{"compound": "monoclinic hafnia", "space_group": "P2₁/c", "system": "N(O)-Hᵢ associate, O site in a shell of 4 Hf, mean radius 2.20 Å, charge states -1 and -2 with net moments of 1 μB and 0 μB respectively, the -1 state being metastable", "method": "DD-r2SCAN", "remark": "one charge is never the lowest (negative U); the pair isn't bound at some charges; such barriers missed their lab check, and real ones can be far lower", "classical capture barrier from the configuration-coordinate curves (electron capture at charge -1) [eV]": 0.25, "Marcus capture barrier (electron capture at charge -1) [eV]": 0.23}